First-principles data

PW91 gives LiZrPt2 in Fm-3m (at 2 GPa) a DOS near EF (about ±0.2 eV) of 0.483 states/eV per atom and an average band velocity magnitude at EF of 7.383 10⁵ m/s. MACE-MPA-0+D3(BJ) (machine-learned potential) predicts that 1T-SnSe₂ in P3̄m1 (uniaxial strain ∥ [11̄00]: +1.5%, transverse dimensions constant) (remark: without LO-TO splitting) has a highest optical phonon frequency at Γ of 210 cm-1. DFT-PBEsol predicts that PbSnBa₂O₆ in P4/mmm has a bulk modulus of 128 GPa. DFT-PBE predicts that ordered In₀.₇₅Ga₀.₂₅Sb₀.₂₅As₀.₇₅ in R3m (+0.5% biaxial strain parallel to (0001)) has a strain energy of 0.453 meV per atom and a direction-averaged in-plane stress σip (positive for tension) of 0.511 GPa.